Computed values

Within HSE06 + SOC, the InₓGa₁₋ₓAs (x = 0.125)–In₀.₃₁₂₅Al₀.₂₅Ga₀.₄₃₇₅As heterointerface on a (001) InP substrate is found to have a conduction band discontinuity ΔEc (positive if higher in the second layer) of 0.196 eV, a valence band discontinuity ΔEv (positive if higher in the first layer) of 0.203 eV, a calculated Eg(first layer) of 0.616 eV and a calculated Eg(second layer) of 1.01 eV. the BiInO₃–BaₓCa₁₋ₓSnO₃ (x = 0.5) heterointerface on a (001) PbHfO₃ substrate was studied in a dielectric-dependent hybrid + SOC (remark: this method failed a lab check: barrier for electrons), where its conduction band discontinuity ΔEc (positive if higher in the second layer) equals -1.06 eV. Within HSE06 + SOC, the GaSb–In₀.₇₅Al₀.₂₅As₀.₉₃₇₅Sb₀.₀₆₂₅ heterointerface on a (001) GaSb substrate is found to have a conduction band discontinuity ΔEc (positive if higher in the second layer) of -0.576 eV, a valence band discontinuity ΔEv (positive if higher in the first layer) of 0.567 eV, a calculated Eg(first layer) of 0.589 eV and a calculated Eg(second layer) of 0.580 eV. Within HSE06 + SOC, the In₀.₁₈₇₅Al₀.₇₅Ga₀.₀₆₂₅As–Al₀.₄₃₇₅Ga₀.₅₆₂₅As₀.₈₁₂₅Sb₀.₁₈₇₅ heterointerface on a (001) GaAs substrate is found to have a conduction band discontinuity ΔEc (positive if higher in the second layer) of 0.143 eV, a valence band discontinuity ΔEv (positive if higher in the first layer) of -0.438 eV, a calculated Eg(first layer) of 1.84 eV and a calculated Eg(second layer) of 1.55 eV. Within HSE06 + SOC, the Cd₀.₅₆₂₅Mg₀.₄₃₇₅S₀.₀₆₂₅Te₀.₉₃₇₅–HgₓCd₁₋ₓTe (x = 0.375) heterointerface on a (001) CdTe substrate is found to have a conduction band discontinuity ΔEc (positive if higher in the second layer) of -0.788 eV, a valence band discontinuity ΔEv (positive if higher in the first layer) of -0.448 eV, a calculated Eg(first layer) of 1.84 eV and a calculated Eg(second layer) of 0.603 eV. Within HSE06 + SOC, the InAs₁₋ₓPₓ (x = 0.375)–InₓGa₁₋ₓAs (x = 0.875) heterointerface on a (001) In₀.₈₇₅Ga₀.₁₂₅As substrate is found to have a conduction band discontinuity ΔEc (positive if higher in the second layer) of -0.174 eV, a valence band discontinuity ΔEv (positive if higher in the first layer) of -0.130 eV, a calculated Eg(first layer) of 0.644 eV and a calculated Eg(second layer) of 0.341 eV. the YₓBi₁₋ₓScO₃ (x = 0.5)–AgNbO₃ heterointerface on a (001) SrTiO₃ substrate was studied in a dielectric-dependent hybrid + SOC (remark: this method failed a lab check: barrier for electrons), where its conduction band discontinuity ΔEc (positive if higher in the second layer) equals -2.16 eV. Within HSE06 + SOC, the Si₁₋ₓGeₓ (x = 0.71875)–Si₀.₆₅₆₂₅Ge₀.₃₁₂₅Sn₀.₀₃₁₂₅ heterointerface on a (001) Ge substrate is found to have a conduction band discontinuity ΔEc (positive if higher in the second layer) of -0.323 eV, a valence band discontinuity ΔEv (positive if higher in the first layer) of 0.184 eV, a calculated Eg(first layer) of 0.774 eV and a calculated Eg(second layer) of 0.636 eV. Within HSE06 + SOC, the InAs₁₋ₓPₓ (x = 0.375)–InAs₁₋ₓPₓ (x = 0.875) heterointerface on a (001) InAs₀.₂₅P₀.₇₅ substrate is found to have a conduction band discontinuity ΔEc (positive if higher in the second layer) of 0.228 eV, a valence band discontinuity ΔEv (positive if higher in the first layer) of 0.272 eV, a calculated Eg(first layer) of 0.688 eV and a calculated Eg(second layer) of 1.19 eV. Within HSE06 + SOC, In0.3125Ga0.6875As/AlAs on GaAs(001) is found to have a conduction band discontinuity ΔEc (positive if higher in the second layer) of 0.400 eV, a valence band discontinuity ΔEv (positive if higher in the first layer) of 0.693 eV, a calculated Eg(first layer) of 0.878 eV and a calculated Eg(second layer) of 1.97 eV. Within HSE06 + SOC, the Si–Si₀.₂₅Ge₀.₆₂₅Sn₀.₁₂₅ heterointerface on a (001) Si₀.₇₅Ge₀.₂₅ substrate is found to have a conduction band discontinuity ΔEc (positive if higher in the second layer) of 0.352 eV, a valence band discontinuity ΔEv (positive if higher in the first layer) of -0.926 eV, a calculated Eg(first layer) of 0.961 eV and a calculated Eg(second layer) of 0.387 eV. Within HSE06 + SOC, the InAs₁₋ₓPₓ (x = 0.875)–InP heterointerface on a (110) InP substrate is found to have a conduction band discontinuity ΔEc (positive if higher in the second layer) of 0.0348 eV, a valence band discontinuity ΔEv (positive if higher in the first layer) of 0.105 eV, a calculated Eg(first layer) of 1.24 eV and a calculated Eg(second layer) of 1.38 eV. Within HSE06 + SOC, the Zn₀.₁₈₇₅Mg₀.₈₁₂₅S₀.₇₅Te₀.₂₅–Hg₀.₃₁₂₅Zn₀.₆₈₇₅S₀.₅Se₀.₅ heterointerface on a (001) GaAs substrate is found to have a conduction band discontinuity ΔEc (positive if higher in the second layer) of -1.16 eV, a valence band discontinuity ΔEv (positive if higher in the first layer) of 0.00424 eV, a calculated Eg(first layer) of 2.80 eV and a calculated Eg(second layer) of 1.64 eV. InSb/In0.9375Al0.0625Sb on In0.9375Al0.0625Sb(001) was studied in HSE06 + SOC, where its conduction band discontinuity ΔEc (positive if higher in the second layer) equals 0.0629 eV, its valence band discontinuity ΔEv (positive if higher in the first layer) equals 0.0415 eV, its calculated Eg(first layer) equals 0.0889 eV and its calculated Eg(second layer) equals 0.193 eV. Si0.9375Sn0.0625/Si0.78125Ge0.21875 on Si0.75Ge0.25(001) was studied in HSE06 + SOC, where its conduction band discontinuity ΔEc (positive if higher in the second layer) equals 0.0426 eV, its valence band discontinuity ΔEv (positive if higher in the first layer) equals 0.0131 eV, its calculated Eg(first layer) equals 0.967 eV and its calculated Eg(second layer) equals 1.02 eV. In0.5Al0.3125Ga0.1875As/InP on InP(001) was studied in HSE06 + SOC, where its conduction band discontinuity ΔEc (positive if higher in the second layer) equals -0.00696 eV, its valence band discontinuity ΔEv (positive if higher in the first layer) equals 0.277 eV, its calculated Eg(first layer) equals 1.11 eV and its calculated Eg(second layer) equals 1.38 eV. GaSb/In0.4375Ga0.5625As0.5Sb0.5 on GaSb(110) was studied in HSE06 + SOC, where its conduction band discontinuity ΔEc (positive if higher in the second layer) equals -0.573 eV, its valence band discontinuity ΔEv (positive if higher in the first layer) equals 0.232 eV, its calculated Eg(first layer) equals 0.593 eV and its calculated Eg(second layer) equals 0.252 eV. Within HSE06 + SOC, the CdSe–ZnₓMg₁₋ₓTe (x = 0.5625) heterointerface on a (110) ZnTe substrate is found to have a conduction band discontinuity ΔEc (positive if higher in the second layer) of 1.52 eV, a valence band discontinuity ΔEv (positive if higher in the first layer) of -0.585 eV, a calculated Eg(first layer) of 1.38 eV and a calculated Eg(second layer) of 2.32 eV. In0.8125Ga0.1875As0.9375P0.0625/In0.6875Ga0.3125As0.5P0.5 on InP(001) was studied in HSE06 + SOC, where its conduction band discontinuity ΔEc (positive if higher in the second layer) equals 0.248 eV, its valence band discontinuity ΔEv (positive if higher in the first layer) equals 0.222 eV, its calculated Eg(first layer) equals 0.475 eV and its calculated Eg(second layer) equals 0.945 eV. Within HSE06 + SOC, the Si–Ge heterointerface on a (001) Si substrate is found to have a conduction band discontinuity ΔEc (positive if higher in the second layer) of 0.392 eV, a valence band discontinuity ΔEv (positive if higher in the first layer) of -1.06 eV, a calculated Eg(first layer) of 1.12 eV and a calculated Eg(second layer) of 0.455 eV. In the lab, the interface of Si with Ge shows a conduction band offset of 0.222 eV (in size, 298 K, n-Ge on p-Si heterojunction, capacitance-voltage) and a valence band offset of 0.228 eV (in size, 298 K, n-Ge on p-Si heterojunction, capacitance-voltage). Within HSE06 + SOC, the GaAs–InₓGa₁₋ₓAs (x = 0.3125) heterointerface on a (001) GaAs substrate is found to have a conduction band discontinuity ΔEc (positive if higher in the second layer) of -0.288 eV, a valence band discontinuity ΔEv (positive if higher in the first layer) of -0.138 eV, a calculated Eg(first layer) of 1.30 eV and a calculated Eg(second layer) of 0.878 eV. the GaSb–In₀.₇₅Al₀.₁₂₅Ga₀.₁₂₅As heterointerface on a (001) GaSb substrate was studied in HSE06 + SOC, where its conduction band discontinuity ΔEc (positive if higher in the second layer) equals -0.735 eV, its valence band discontinuity ΔEv (positive if higher in the first layer) equals 0.542 eV, its calculated Eg(first layer) equals 0.589 eV and its calculated Eg(second layer) equals 0.396 eV. Within HSE06 + SOC, In0.125Ga0.875As/GaAs on In0.125Ga0.875As(110) is found to have a conduction band discontinuity ΔEc (positive if higher in the second layer) of 0.0903 eV, a valence band discontinuity ΔEv (positive if higher in the first layer) of -0.00479 eV, a calculated Eg(first layer) of 1.05 eV and a calculated Eg(second layer) of 1.14 eV. Within HSE06 + SOC, the AlₓGa₁₋ₓSb (x = 0.625)–AlₓGa₁₋ₓSb (x = 0.8125) heterointerface on a (001) Al₀.₈₁₂₅Ga₀.₁₈₇₅Sb substrate is found to have a conduction band discontinuity ΔEc (positive if higher in the second layer) of 0.0468 eV, a valence band discontinuity ΔEv (positive if higher in the first layer) of 0.0956 eV, a calculated Eg(first layer) of 1.30 eV and a calculated Eg(second layer) of 1.44 eV.